Calculated properties

Task: estimate the PBEsol result for MgPt2ScY (I-4m2, no. 119) (ε_biax = +0.5% in the (001) plane).
Answer: density of states N(E) averaged over approximately E_F ± 0.2 eV 0.704 states/eV per atom, energy relative to the unstrained structure 0.441 meV per atom and average in-plane stress (σ_xx + σ_yy)/2 (tensile > 0) 0.636 GPa

Q: What does HISS+SOC give for Ba3MoO6 (C2/m, no. 12) (ε_biax = +1.5% in the (001) plane)?
A: The calculated minimum vertical band gap is 4.404 eV, the energy relative to the unstrained structure is 2.635 meV per atom and the average in-plane stress (σ_xx + σ_yy)/2 (tensile > 0) is 1.685 GPa.

Q: What does r2SCAN give for AsCdP (C2, no. 5)?
A: The lowest q = 0 optical phonon frequency ν_opt (minus sign if imaginary) is 58.07 cm^-1, the lattice thermal conductivity (κ_xx + κ_yy + κ_zz)/3 at 300 K is 3.839 W m-1 K-1 and the directionally averaged lattice thermal conductivity at 300 K without isotope scattering is 3.881 W m-1 K-1.

Task: estimate the PBEsol result for Zn7Se3Te4 (R3m).
Answer: ΔE_f -0.49 eV/atom

Task: estimate the GAM result for Pt2Rh2TiV3 (Fmmm, no. 69).
Answer: average volume per atom 14.3 A^3/atom

Q: What does r2SCAN give for MgZnSSe (R3m)?
A: The low-frequency dielectric constant is 7.9.

Task: estimate the rVV10 result for Ge2S5TeZr (Cm, no. 8) (remark: doubtful: the gap is so narrow that the bands may be inverted).
Answer: electron effective mass 0.14 m₀

Q: What does HSE06+D3(BJ) give for TeSe2 (C2) (at 4 GPa)?
A: The calculated band gap is 0.60 eV.